Compound	Space group	Case	Functional	Result	expt.
rhombohedral barium platinum oxide Ba$_4$PtO$_6$	#167	-	r²SCAN	ρ$_{calc}$ 7.25 g/cm3; E$_{hull}$ (compound itself excluded from the hull) -27 meV atom⁻¹; cohesive energy 5.17 eV per atom	-
orthorhombic intermetallic Li$_2$Sr$_3$Bi$_3$	#63	-	r2SCAN+rVV10	cell volume per atom 31.0 Å³/atom	-
tetragonal Cu$_2$ZnSiSe$_4$	#121	-	HSE	calculated E$_{gap}$ 1.61 eV	Cu2ZnSiSe4 (wurtz-stannite, Pmn21): band gap 2.15 eV (indirect, E perpendicular to c, extrapolated to 0 K)
NbAs	I41md	(112) surface	r2SCAN+rVV10	surface energy σ 2.19 J/m2	-